Calculated properties

When orthorhombic PdPtNi2V2 (Pmm2) is calculated with hybrid DFT (HSE06), the average volume per atom is 13 Å3/atom.